formula, case, functional, result
CH3C(O)CHCHC(CC)CC adsorbed on the Ru (10-11) facet, -, rev-vdW-DF2, net QTAIM charge on the adsorbate -2.01 e; adsorption-induced work function change at a coverage of one adsorbate per 1.59 nm² -0.40 eV; harmonic ν_max of the adsorbate 3086 cm-1
Rh(acac)(CO) adsorbed on Al/Rh-terminated RhAl(110), acac: acetylacetonate, rev-vdW-DF2, net QTAIM charge on the adsorbate -1.54 e; adsorption-induced work function change at a coverage of one adsorbate per 1.77 nm² -0.48 eV; harmonic ν_max of the adsorbate 3065 cm-1
"atomic H adsorbed on fluorinated bixbyite Y2O3(111), with 3.1 bridging F per nm²", coverage 0.52 per nm², r²SCAN+rVV10, net atoms-in-molecules (Bader) charge on the adsorbate 0.56 e; ΔE_vac on adsorption 0.26 eV; absolute value of the Hirshfeld magnetic moment on the adsorbate 0.01 μ_B
NiCp2 adsorbed on β-Si3N4(0001) with 6.0 NH2 and 6.0 NH per nm², "coverage 0.67 per nm², intact", r²SCAN+rVV10, net atoms-in-molecules (Bader) charge on the adsorbate -0.02 e; ΔE_vac on adsorption 0.05 eV; absolute value of the Hirshfeld magnetic moment on the adsorbate 1.98 μ_B
NiCp2 adsorbed on Ni-terminated δ-Ni2Si(100) (axes b < a < c) precovered with 6.4 CH3 per nm², 1.57 nm² cell, rev-vdW-DF2, net QTAIM charge on the adsorbate 0.00 e; Δφ on adsorption -0.32 eV; harmonic ν_max of the adsorbate 3159 cm-1
"Sn(NMe2)4 adsorbed on Si(111), with one H on each top Si atom", "coverage 0.87 per nm², intact", r²SCAN+rVV10, net atoms-in-molecules (Bader) charge on the adsorbate 0.00 e; ΔE_vac on adsorption -0.16 eV
trisilylamine adsorbed on α-cristobalite SiO2(101) with 4.9 single silanols per nm², "coverage 0.61 per nm², intact", r²SCAN+rVV10, net atoms-in-molecules (Bader) charge on the adsorbate 0.03 e; ΔE_vac on adsorption 0.00 eV
Si-terminated tetragonal WSi2(112) with adsorbed cyclo[CCHCHCHCHCH], -, rev-vdW-DF2, net QTAIM charge on the adsorbate -0.67 e; adsorption-induced work function change at a coverage of one adsorbate per 1.24 nm² -0.31 eV; harmonic ν_max of the adsorbate 3097 cm-1
"SiMe3(NEt2) adsorbed on diamond(100)-(2×1), with one H on each dimer atom", "coverage 0.99 per nm², intact", r²SCAN+rVV10, net atoms-in-molecules (Bader) charge on the adsorbate -0.01 e; ΔE_vac on adsorption -0.05 eV
"cyclic adsorbate CCHCHCHCH on the silicon-terminated (011) facet of RhSi (MnP-type phase, lattice constants b < a < c)", -, rev-vdW-DF2, net QTAIM charge on the adsorbate -1.06 e; adsorption-induced work function change at a coverage of one adsorbate per 1.58 nm² -0.36 eV; harmonic ν_max of the adsorbate 3126 cm-1
AlCl3 adsorbed at the bare (100) facet of TiC, "coverage 0.82 per nm², intact", r²SCAN+rVV10, net atoms-in-molecules (Bader) charge on the adsorbate -0.03 e; ΔΦ 0.64 eV
atomic B adsorbed on Ir(211), -, rev-vdW-DF2, net QTAIM charge on the adsorbate 0.25 e; adsorption-induced work function change at a coverage of one adsorbate per 1.09 nm² 0.04 eV; harmonic ν_max of the adsorbate 551 cm-1